At the GGA-PBEsol level, a (0001) slab of MgGa2 (No. 194) (t_film = 10.2 Å) shows an E_surf of 1.4 J m⁻².
According to vdW-DF-C09, a (100) slab of CaNiRuGe2 (No. 119) (t_film = 6.0 Å) (remark: doubtful: it includes the strain energy of another functional's geometry) has an E_surf of 1.8 J m⁻².
According to HSEsol, a (100) slab of Ca5LaN4 (No. 12) (t_film = 22.7 Å) (remark: doubtful: it includes the strain energy of another functional's geometry) has an E_surf of 0.6 J m⁻².
According to r²SCAN+D3(BJ), the (100) surface of Na2LiPSe4 (I-4) (10.7 Å film) (remark: doubtful: it includes the strain energy of another functional's geometry) has an E_surf of 0.3 J m⁻².
At the PET-OMat-S (machine-learned potential) level, a (110) slab of YScRuAg (No. 99) (t_film = 9.3 Å) shows an E_surf of 1.2 J m⁻².
At the r²SCAN level, a (110) slab of Ir3ZnGa2 (No. 123) (t_film = 6.4 Å) shows an E_surf of 1.8 J m⁻².
According to HSE, a (10-11) slab of La6Al7 (No. 166) (t_film = 5.0 Å) (remark: doubtful: it includes the strain energy of another functional's geometry) has an E_surf of 1.0 J m⁻².
At the HISS level, the (100) surface of Ti5In2Bi (I4/mmm) (8.4 Å film) (remark: doubtful: it includes the strain energy of another functional's geometry) shows an E_surf of 1.5 J m⁻².
At the r²SCAN level, a (101) slab of BaY2O2 (No. 139) (t_film = 7.7 Å) shows an E_surf of 0.7 J m⁻².
At the r²SCAN level, the (110) surface of MoRh4Pt4 (I4/mmm) (11.5 Å film) shows an E_surf of 2.3 J m⁻².
According to LDA, a (10-10) slab of RhAl6Ge2 (No. 189) (t_film = 11.6 Å) (remark: doubtful: it includes the strain energy of another functional's geometry) has an E_surf of 0.9 J m⁻².
At the r²SCAN+rVV10 level, a (110) slab of YSc2Cu (No. 63) (t_film = 4.2 Å) shows an E_surf of 1.5 J m⁻².
According to optB88-vdW, a (101) slab of CaSc4Ni5 (No. 123) (t_film = 12.4 Å) (remark: doubtful: it includes the strain energy of another functional's geometry) has an E_surf of 1.9 J m⁻².
At the MACE-MPA-0 (machine-learned potential) level, the (11-20) surface of AuInBi (P3m1) (9.4 Å film) shows an E_surf of 0.4 J m⁻².
According to optPBE-vdW, a (100) slab of ordered Cd0.5Zn0.5O (No. 33) (t_film = 8.8 Å) (remark: doubtful: it includes the strain energy of another functional's geometry) has an E_surf of 1.0 J m⁻².
According to rev-vdW-DF2, a (101) slab of ordered TaW0.8Mo0.2 (No. 123) (t_film = 12.6 Å) (remark: doubtful: it includes the strain energy of another functional's geometry) has an E_surf of 3.7 J m⁻².
At the HSE level, a (010) slab of CaNi2In2 (No. 12) (t_film = 9.9 Å) (remark: doubtful: it includes the strain energy of another functional's geometry) shows an E_surf of 1.0 J m⁻².
According to HISS, a (100) slab of HfCoSi (No. 139) (t_film = 9.2 Å) (remark: doubtful: it includes the strain energy of another functional's geometry) has an E_surf of 2.8 J m⁻².
According to LDA, a (100) slab of TiNb4 (No. 12) (t_film = 6.7 Å) (remark: doubtful: it includes the strain energy of another functional's geometry) has an E_surf of 2.7 J m⁻².
According to r²SCAN, a (100) slab of YNbN2 (No. 62) (t_film = 11.2 Å) has an E_surf of 2.6 J m⁻².
According to HSE, a (11-20) slab of IrRh2CoAl4 (No. 166) (t_film = 8.3 Å) (remark: doubtful: it includes the strain energy of another functional's geometry) has an E_surf of 2.2 J m⁻².
According to GGA-PBEsol, a (001) slab of Mn3CoSi (No. 198) (t_film = 6.0 Å) (remark: doubtful: the cells may be in different spin or electronic states, so their differences needn't come from the stated change) has an E_surf of 3.1 J m⁻².
According to GGA-PBEsol, a (100) slab of YTaGe (No. 129) (t_film = 6.0 Å) has an E_surf of 2.0 J m⁻².
At the PET-OMat-S (machine-learned potential) level, a (110) slab of quaternary Heusler MnRhCoSn (No. 216) (t_film = 6.4 Å) shows an E_surf of 1.5 J m⁻².